Simulation summary

- orthorhombic Ba3Au2Ge2 [Immm, #71]: r2SCAN worst-axis ρ0λ 45.6 ×10⁻¹⁶ Ω m²
- Sc8Ru2Zn [Imm2]: r2SCAN worst-axis ρ0λ 55.5 ×10⁻¹⁶ Ω m²
- Fe4CoPd15 [P4/mmm]: r2SCAN worst-axis ρ0λ 14.3 ×10⁻¹⁶ Ω m², charge-current spin polarization Pj 64 %
- monoclinic TiTaS4 [C2/m, #12]: r2SCAN+rVV10 worst-axis ρ0λ 150 ×10⁻¹⁶ Ω m²
- orthorhombic Ti6SnBi [Amm2, #38]: r2SCAN worst-axis ρ0λ 39.2 ×10⁻¹⁶ Ω m²
- trigonal LiAgRuBr6 [P-31c, #163]: r2SCAN+rVV10 worst-axis ρ0λ 268 ×10⁻¹⁶ Ω m²
- orthorhombic Ca2Pt8P [Amm2, #38]: r2SCAN worst-axis ρ0λ 37.0 ×10⁻¹⁶ Ω m²
- RhCu3 [C2/m]: r2SCAN worst-axis ρ0λ 16.0 ×10⁻¹⁶ Ω m²
- Ca2CuSi3 [Fmmm]: r2SCAN worst-axis ρ0λ 104 ×10⁻¹⁶ Ω m²
- monoclinic MnZrTe4 [P2/m, #10]: r2SCAN+rVV10 worst-axis ρ0λ 46.4 ×10⁻¹⁶ Ω m², charge-current spin polarization Pj 44 %
- YIrGe [P-62m]: r2SCAN worst-axis ρ0λ 94.0 ×10⁻¹⁶ Ω m²
- monoclinic Ba8AgIn2 [C2/m, #12]: r2SCAN worst-axis ρ0λ 135 ×10⁻¹⁶ Ω m²
- monoclinic Ba3Pt2Zn4 [C2/m, #12]: r2SCAN worst-axis ρ0λ 21.9 ×10⁻¹⁶ Ω m²
- monoclinic Ba2Sr2Pt [C2/m, #12]: r2SCAN+rVV10 worst-axis ρ0λ 58.6 ×10⁻¹⁶ Ω m²
- orthorhombic MgZrGaAl [Pmmm, #47]: r2SCAN worst-axis ρ0λ 18.6 ×10⁻¹⁶ Ω m²
- monoclinic Sc2Cu2P3 [C2/m, #12]: r2SCAN worst-axis ρ0λ 186 ×10⁻¹⁶ Ω m²